DFT results

Within rev-vdW-DF2, the reaction Ru(PF2)2(PF3)* → Ru(PF2)(PF3)* + PF2* on Ru(0001) (remark: this method puts whole depositions too far uphill; a ligand is bound by another atom than usual) is found to have a ΔE_r (each adsorbed species calculated separately) of 0.25 eV. Within RPBE//rev-vdW-DF2, the surface step MoO(OH)* + H* → MoO* + H2O* on the (321) face of molybdenum (remark: this method puts whole depositions too far uphill) is found to have a ΔE_r (each adsorbed species calculated separately) of 1.10 eV.